Calculated properties

Within r²SCAN, an In atom (bonded to 5 O; 2.58 Å from the defect) at interstitial H (charge +1; as a hydroxyl; nearest metals Zn at 2.3 Å, In at 2.6 Å, In at 2.8 Å, In at 2.9 Å and Zn at 3.2 Å) in amorphous InZnO_x (In/Zn = 1/2) (remark: not checked against measurements; a learned potential made the glass; without the cell's charged background, about 0.2 eV higher per unit of positive charge; with the core hole its sign may differ) is found to have an initial-state In 1s binding-energy shift (relative to its element's mean in the defect-free film) of 0.24 eV and an initial-state In 1s binding-energy shift (relative to the same atom without the defect) of 0.10 eV.
an isolated neutral Hf–W atom pair (lowest electronic state found, relative to the separate atoms) was studied in scalar-relativistic r2SCAN (remark: not checked against measurements), where its interaction energy (0.4 Å apart) equals 10120.4 eV, its interaction energy (0.45 Å apart) equals 7052.2 eV, its interaction energy (0.5 Å apart) equals 4960.6 eV, its interaction energy (0.6 Å apart) equals 2519.1 eV, its interaction energy (0.7 Å apart) equals 1345.4 eV and its interaction energy (0.8 Å apart) equals 755.2 eV.